Computed values

ThOs2Si2 (space group I4/mmm) by DFT-LDA => density of states within about 0.2 eV of the Fermi energy 0.525 states/eV per atom